formula, symmetry, system, theory, remark, result
SrRhGe₃, "I4mm, No. 107", -, HSE06, -, density of states within about 0.2 eV of the Fermi level 0.280 states/eV per atom; shear modulus (Hill average) 39.12 GPa; Young's modulus (Hill average) 102.4 GPa; elastic constant C11 141.3 GPa; elastic constant C12 52.07 GPa; elastic constant C13 66.02 GPa
CoSe, "P6₃/mmc, No. 194", -, r²SCAN, -, density of states within about 0.2 eV of the Fermi level 0.722 states/eV per atom; mean Fermi velocity 3.378 10⁵ m/s; shear modulus (Hill average) 49.00 GPa; Young's modulus (Hill average) 131.7 GPa; elastic constant C11 222.7 GPa; elastic constant C12 100.2 GPa
TiNiSi, "P4/nmm, No. 129", -, HSE06, -, density of states within about 0.2 eV of the Fermi level 0.335 states/eV per atom
VPt₂Al, "Fm-3m, No. 225", -, LDA (VWN), -, density of states within about 0.2 eV of the Fermi level 1.248 states/eV per atom; mean Fermi velocity 2.505 10⁵ m/s; spin polarisation near the Fermi level 43.33 %; largest spin moment on one atom 1.263 μB
Hf3TiC2N2, Cmmm, -, HSE06, -, density of states within about 0.2 eV of the Fermi level 0.230 states/eV per atom
Zr₂MoPd, "P4/mmm, No. 123", at the lattice parameters of Ta₂MoPd, vdW-DF2, -, density of states within about 0.2 eV of the Fermi level 0.602 states/eV per atom; mean Fermi velocity 3.649 10⁵ m/s
BaLa₂Au, "P4mm, No. 99", -, AM05, -, density of states within about 0.2 eV of the Fermi level 1.279 states/eV per atom; mean Fermi velocity 2.717 10⁵ m/s
AgLa₂Y, "I-4m2, No. 119", at the lattice parameters of MgLa₂Y, mBEEF, "doubtful: the average over energy may be far from the value at the Fermi level itself, and can even change the other way", density of states within about 0.2 eV of the Fermi level 1.711 states/eV per atom
Y3InN, Pm-3m, +1.5% biaxial strain in the (001) plane, r²SCAN, -, "density of states within about 0.2 eV of the Fermi level 0.411 states/eV per atom; Drude plasma energy (mean over directions) 3.089 eV; Drude plasma energy (in the basal plane) 3.115 eV; Drude plasma energy (along c) 3.035 eV; resistivity times mean free path, ρλ (mean over directions) 23.28 10⁻¹⁶ Ω m²; resistivity times mean free path, ρλ (in the basal plane) 22.88 10⁻¹⁶ Ω m²"
La₂ScCu, "P4mm, No. 99", -, PBEsol, doubtful, density of states within about 0.2 eV of the Fermi level 1.366 states/eV per atom
Si₂Sn, "P4/nmm, No. 129", -, HSE06, -, density of states within about 0.2 eV of the Fermi level 0.173 states/eV per atom
NbTi2C2N, P3m1, on the lattice of HfTi2C2N, HSE12+SOC, -, density of states within about 0.2 eV of the Fermi level 0.229 states/eV per atom
Ba2SrMg, F-43m, -, WC, doubtful, density of states within about 0.2 eV of the Fermi level 1.203 states/eV per atom; mean Fermi velocity 2.633 10⁵ m/s
WPd₃, "I4/mmm, No. 139", under uniaxial strain of -1% in the [110] direction, SCAN, -, density of states within about 0.2 eV of the Fermi level 0.571 states/eV per atom; mean Fermi velocity 4.464 10⁵ m/s
CdI2-type TiTe₂, -, -, HISS, -, density of states within about 0.2 eV of the Fermi level 0.258 states/eV per atom; mean Fermi velocity 4.493 10⁵ m/s
Y₄Zr, "I4/m, No. 87", -, HSE06, -, density of states within about 0.2 eV of the Fermi level 1.028 states/eV per atom
PdAgO₂, "Pmna, No. 53", -, HSE06, "doubtful: a missing or small moment may come from starting with too little spin, or none", density of states within about 0.2 eV of the Fermi level 0.302 states/eV per atom
YPdAs, "P6₃mc, No. 186", -, WC, -, density of states within about 0.2 eV of the Fermi level 0.168 states/eV per atom
Ti3B4, Immm, -, PBEsol, -, density of states within about 0.2 eV of the Fermi level 0.349 states/eV per atom
ScNb₂Mn₃, "P4/mmm, No. 123", -, r2SCAN+SOC, -, "density of states within about 0.2 eV of the Fermi level 0.822 states/eV per atom; largest spin moment on one atom 3.329 μB; largest orbital moment on one atom, in size 0.019 μB"
Nb₂SiC, "P6₃/mmc, No. 194", at the lattice parameters of Nb₂GaC, r²SCAN, -, density of states within about 0.2 eV of the Fermi level 0.520 states/eV per atom
NiPdZn2As2, P-4m2, "+1.5% uniaxial strain along [100], other dimensions held", HSE12s, -, "density of states within about 0.2 eV of the Fermi level 0.218 states/eV per atom; energy relative to the unstrained cell 1.684 meV/atom; uniaxial stress, positive in tension 2.299 GPa"
LaIrZn, "P-6m2, No. 187", "+2.4% strain along [1-100], no Poisson relaxation", r²SCAN, -, "density of states within about 0.2 eV of the Fermi level 0.464 states/eV per atom; mean Fermi velocity 4.380 10⁵ m/s; energy relative to the unstrained cell 5.260 meV/atom; uniaxial stress, positive in tension 2.980 GPa"
Ti₄ZnCoN₂, "Amm2, No. 38", (010) plane strained biaxially by +2.4%, PBEsol, -, "density of states within about 0.2 eV of the Fermi level 0.644 states/eV per atom; energy relative to the unstrained cell 16.92 meV/atom; mean in-plane stress, positive in tension 9.181 GPa"
HfMoS₃Te, "P3m1, No. 156", -, rev-vdW-DF2, -, density of states within about 0.2 eV of the Fermi level 0.680 states/eV per atom; shear modulus (Hill average) 13.91 GPa; Young's modulus (Hill average) 37.91 GPa; elastic constant C11 92.01 GPa; elastic constant C12 70.45 GPa; elastic constant C13 15.97 GPa
Sr2Pt2GaGe, P4mm, -, PBEsol, -, density of states within about 0.2 eV of the Fermi level 0.687 states/eV per atom; shear modulus (Hill average) 18.33 GPa; Young's modulus (Hill average) 48.46 GPa; elastic constant C11 92.65 GPa; elastic constant C12 9.66 GPa; elastic constant C13 35.31 GPa
Hf3VC4, Pmmm, -, HSE06, -, density of states within about 0.2 eV of the Fermi level 0.222 states/eV per atom
Zr2Si, P63/mmc, -, vdW-DF3-opt2, -, density of states within about 0.2 eV of the Fermi level 0.405 states/eV per atom
NbWRuC₃, "Cm, No. 8", -, BEEF-vdW, -, density of states within about 0.2 eV of the Fermi level 0.312 states/eV per atom
W₂V₂Si₃Ge, "Pm, No. 6", -, PBEsol, -, density of states within about 0.2 eV of the Fermi level 0.599 states/eV per atom
TaN, P-62m, at 8 GPa, PBEsol, -, density of states within about 0.2 eV of the Fermi level 0.094 states/eV per atom
ScZn₂Ga, "P4/mmm, No. 123", -, LDA, -, density of states within about 0.2 eV of the Fermi level 0.553 states/eV per atom; mean Fermi velocity 5.792 10⁵ m/s